MgO [Fm-3m], F on O's site next to Ga on Mg's site, charge +1, spin 1/2, about C4v symmetry, nucleus: F with 5 Mg at 1.95 to 2.21 Å, part of the defect, 2.55 Å from the atom with the most spin
functional: HSE
remark: this charge is never the stable one; in a test radical the isotropic part was over 25% off the all-electron value
smallest-magnitude ¹⁹F HFC tensor principal component: 947 MHz
principal value of A(¹⁹F) with the second-largest magnitude: 947 MHz
¹⁹F principal hyperfine coupling constant (largest in magnitude): 1175 MHz
core spin-polarization component of the ¹⁹F isotropic HFCC: -30.6 MHz

monoclinic ZrO₂ [P2₁/c], (Cl_O + Fᵢ) complex, charge -1, spin 1/2, on the O site with 3 Zr at a mean 2.09 Å, about C1 symmetry, nucleus: F with 3 Zr at 2.14 to 2.56 Å and 1 O at 2.29 Å, part of the defect, 3.37 Å from the atom with the most spin
functional: HSE
remark: in a test radical the isotropic part was over 25% off the all-electron value
smallest-magnitude ¹⁹F HFC tensor principal component: 13.1 MHz
principal value of A(¹⁹F) with the second-largest magnitude: 13.7 MHz
¹⁹F principal hyperfine coupling constant (largest in magnitude): 29.6 MHz
core spin-polarization component of the ¹⁹F isotropic HFCC: -2.30 MHz